First-principles data

compound & space group & theory & result \\
\hline
AgCl₄K₃ & R3m & r²SCAN+rVV10 & highest piezoelectric coupling k² for thickness-longitudinal vibration 5.5 %; largest d_33 over all crystal orientations 9.1 pC/N; maximum longitudinal piezoelectric stress coefficient 0.31 C/m2; g_33,max 204.6 mV m/N; hydrostatic piezoelectric charge coefficient 17.4 pC/N; largest shear piezoelectric strain constant 16.3 pC/N \\
scheelite-type YAsO4 & I41/a & DFT (r2SCAN) & ΔH_f -2.61 eV/atom \\